We ran DFT-PBEsol on Ca4Mg4Si3Ge (I4mm) (+0.5% biaxial strain in the (001) plane) and found that its energy relative to the unstrained cell is 0.301 meV/atom and its mean in-plane stress, positive in tension is 0.479 GPa.